We ran RPBE//rev-vdW-DF2 on the reaction HCOOH* → HCOO* + H* on Ru(0001) precovered with 1.3 COD per nm² (1.59 nm² cell, cod: 1,5-cyclooctadiene) (remark: the clean surface's cell may differ in width) and found that its ΔEa,app (covered − clean), with gas-phase reference states is 0.02 eV.
When Rh(CH2CHCH2)3(a) → Rh(CH2CHCH2)2(a) + CH2CHCH2(a) on Rh(211) precovered with 7.9 × 10¹⁴ NH/cm² (1.78 nm² of surface per periodic cell) is calculated with r²SCAN+rVV10//rev-vdW-DF2 (remark: the same calculation in rev-vdW-DF2 missed its lab check on clean surfaces' barriers; the slab's lower magnetic state isn't used; the clean surface's value is doubtful), the ΔEa,app (covered − clean), with gas-phase reference states is 2.66 eV.